formula, space group, functional, remark, result
ThCoSn, Pnma, DFT-PBEsol, -, magnetic moment per atom 0.0 Bohr magnetons per atom
K4FeCrO8, P21/m, r2SCAN+U, the magnetic order is undecided, magnetic moment per atom 0.0 Bohr magnetons per atom
CaAl2O(BO3)2, R-3c, "r2SCAN (on a learned potential's structures, which DFT didn't relax again where its forces were small, with any size correction from that potential's own relaxations)", -, Cu interstitial migration barrier 0.35 eV
SrYPd2, Pmmn, DFT-r2SCAN, -, heat of formation -0.8 eV atom⁻¹
BiTe3, C2, r2SCAN+rVV10, -, calculated band gap 0.4 eV
"Rh3Cu/Ru(0001) at −1% strain, 250 °C", -, VASP (RPBE), -, d-band centre (εd) -1.74 eV; energy of the most favorable exchange with the second layer 0.52 eV; ΔE_ads(CO) -1.51 eV; stretching frequency ν(C–O) for top-site CO 2027 cm-1
"HfO2: monoclinic HfO2 with 1 Ag, 1 F and 1 H added, in charge state +2, structure 5483ce", -, our DFT code (PBEsol), -, energy difference ΔE with respect to the starting configuration 0.20 eV
CaPoO3, Pnma, DFT-r2SCAN, -, density ρ 6.54 g/cc; energy above the convex hull of competing phases -48 meV/atom; cohesion energy 4.57 eV atom⁻¹